DFT results

1. amorphous In-Ga-Zn oxide (In:Ga:Zn = 1:1:2), H atom (neighbours Ga at 1.55 Å (which has 3 O), Zn at 2.01 Å (4 O); nearest O at 2.41 and 2.74 Å) at an O vacancy holding one H (charge 0; as H on metal; the missing O was bonded to 2 Ga and 1 Zn; nearest metals Ga at 1.5 Å, Zn at 2.0 Å, In at 3.0 Å, Zn at 3.2 Å and Zn at 3.3 Å): HSE06 on r2SCAN geometries (remark: a learned potential made the glass; this form is never the stable one in HSE06) s-projected atomic spin population (PAW sphere) 0.003 electrons
2. c-boron nitride, pair made of a beryllium substitutional on boron and a carbon substitutional on nitrogen, charge -1, spin 1/2, about C3v symmetry, nucleus: Be with 3 N at 1.63 Å and 1 C at 1.82 Å, part of the defect, 1.82 Å from the atom with the most spin: HSE06 PAW-sphere p spin population of the atom 0.092 electrons
3. five-coordinate site of GaF₃(011̄2), reaction Ga(dmae)* + F* + Hdmae(g) → Ga(dmae)2* + HF(g) (dmae = 2-dimethylaminoethoxide) at a top Ga atom (originally bonded to 5 F), A = 2.01 nm² per surface cell: HSE06-D3(BJ)//r2SCAN+rVV10 (remark: not checked against measurements; a state may be metastable) reaction energy of the ligand's uptake -0.89 eV
4. wurtzite aluminum nitride, beryllium substitutional on aluminum, charge -1, atom: N with 1 Be at 1.83 Å and 3 Al at 1.86 Å, 1.8 Å from the defect: r2SCAN ΔSCF (remark: such values missed their lab check) ΔEB(N 1s) relative to the perfect crystal -1.01 eV, initial-state N 1s binding-energy shift with respect to the pristine crystal -0.98 eV, ΔEB(N 1s) due to final-state effects (vs. the pristine host) -0.03 eV
5. cubic Mo₃Al [Pm3̄n], V_Mo–Ar complex, Ar at Mo vacancy, 6 Mo and 4 Al neighbours, vacancy formation included, Ar gas and elemental Mo references: r2SCAN+rVV10 on rescaled r2SCAN geometries (remark: not checked against measurements) E_sol (no ZPE) 9.31 eV, impurity solution energy after r2SCAN zero-point correction 9.35 eV
6. bare Ti(0001), C atom (in CH3O; bonded to 3 H and O) of reacted MeOH (split into CH3O (on Ti) and H (on Ti)), coverage 0.84 per nm²: r2SCAN ΔSCF on r2SCAN+rVV10 geometries (remark: its lab check passed, but had no case like this; other products may be lower) C 1s core-level binding energy (CLBE, Fermi-level reference, aligned to one measured peak) 286.45 eV
7. C_O-H complex near the a-SiO₂/a-InGaZnO₄ interface, d_int = 6.7 Å (in a-InGaZnO₄, from interface #2): r2SCAN (remark: one site in one model; includes a wider rearrangement of the stack; an unsure charge correction; its depth differs with its charge; the passivant doesn't stay bonded at the defect; a nearby site is lower; a lower state of another sort isn't counted; not checked against measurements) DFT reaction energy of passivation against H₂ molecules, EF at mid-gap in amorphous InGaZnO₄ (negative values exothermic) -1.25 eV
8. Hf-O bond-breaking step in wet etching of HfO₂ (modeled by the Hf(OH)₃-OHf(OH)₃ cluster) by liquid water, hydrolytic cleavage in neat water with 6 additional explicit waters: ωB97M-V/SMD//B3LYP-D4 (remark: this method missed its lab check; includes the metal's uptake of water; the metal may hold too few waters; forms with a further bridge, which can be much lower, were left out) Gibbs energy change ΔG for forming the prereaction complex from the separated reactants at 25 °C -129.1 kJ/mol, Gibbs free energy of activation for Hf–O bond cleavage at 25 °C relative to the separated reactants -79.5 kJ/mol, Gibbs free energy of the product complex relative to the separated reactants at 25 °C -106.1 kJ/mol
9. hydroxylated monoclinic HfO₂ (1̄11) facet with 2.3 terminal OH and 2.3 μ-OH groups per nm², C atom (bonded to 3 H and Zn, and to Hf of the surface) of intact adsorbed ZnMe2, adsorbate coverage of 0.76 per nm²: PBEsol ΔSCF on r2SCAN+rVV10 geometries (remark: its lab check passed, but had no case like this) BE(C 1s) relative to E_vac of the surface prior to adsorption (single-line experimental calibration) 288.80 eV
10. substitutional lithium on an titanium site in a-TiSi, site-averaged: PBEsol on r2SCAN geometries (remark: not checked against measurements; a learned potential made the glass) energy of substitution with Li and Ti chemical potentials taken from the bulk elements 1.16 eV
11. monoclinic β-Ga₂O₃ (C2/m) with 8.33% of the Ga atoms replaced by Pb (3.2×10²¹ cm⁻³), periodic supercell, dopant charge state q = 0, site next to 6 O, undoped r2SCAN cell parameters, site point group m, SOC not included: LAK on r2SCAN geometries (remark: not checked against measurements; its carriers are neither clearly free nor bound) calculated band center of the majority-spin Pb s states within the gap relative to E_VBM 2.27 eV, calculated bottom of the majority-spin Pb s level in the gap above the valence band edge 1.76 eV, calculated top of the spin-majority Pb s states within the gap relative to the valence band maximum 2.45 eV, occupation of the Pb s level in the gap, majority spin 98 %, on-site Pb contribution to the majority-channel Pb s state in the forbidden gap 38 %
12. a shorted capacitor of polar (Pca21) Hf0.5Zr0.5O2 (001) between W(111) electrodes, 8 cation planes thick, ordered alloy, bcc W strained to fit the film, abrupt single-domain model, polarization counted from cubic fluorite: PBEsol on r2SCAN+rVV10 geometries (remark: the same calculation in HSE06 missed its lab check; the electrode is strained by up to 6.7%) EC − EF at the interface that the polarisation points towards 2.09 eV, p-type SBH (polarization into the interface) 1.97 eV
13. bare Cu2O(111), reacted SiHMe3 (split into C3H9Si (on O) and OH (with O from the slab, with no bond to the surface)), coverage 0.81 per nm²: r2SCAN on r2SCAN+rVV10 geometries (remark: another termination may be more stable; the surface is metastable, as it has a lower form; includes a rearrangement of the slab; other products may be lower) adsorbate-induced vacuum level shift relative to the adsorbate-free surface -0.85 eV
14. H interstitial (H_i) near the interface, o-HfO₂(100) on a-SiO₂, amorphous SiO₂ layer, 1.5 Å away from interface 2, bonded to 1 oxygen when the charge is +1, and to 1 hafnium and 1 silicon when it is -1: r2SCAN (remark: one site in one model; the H stays a proton, with its electrons on the stack's own atoms; its depth differs with its charge; the same calculation in HSE06 missed its lab check) effective correlation energy U_eff at charge state 0 -3.41 eV
15. amorphous GaZnO_x (Ga/Zn = 1/5), O atom (bonded to 1 Ga and 2 Zn; 2.51 Å from the defect) at an O vacancy (charge +2; the missing O was bonded to 1 Ga and 3 Zn; nearest metals Zn at 2.0 Å, Zn at 2.4 Å, Zn at 2.6 Å, Ga at 2.6 Å and Zn at 3.0 Å): HSE06 on r2SCAN geometries (remark: such values missed their lab check; a learned potential made the glass) ¹⁷O C_Q 3.51 MHz
16. alpha-quartz silica, pair made of a zirconium substitutional on silicon and a zirconium substitutional on silicon, charge -1, spin 1/2, about C1 symmetry, nucleus: O with 2 Zr at 1.93 to 1.98 Å, 1.98 Å from the atom with the most spin: r2SCAN on HSE06 geometries (remark: a lower, rearranged state exists; the sign means little, as η is near 1) electric quadrupole interaction constant eQV_zz/h of O-17 -1.42 MHz